orthorhombic K2PdAs (space group Cmcm) was studied in DFT (PBEsol), where its enthalpy of formation equals -0.37 eV per atom.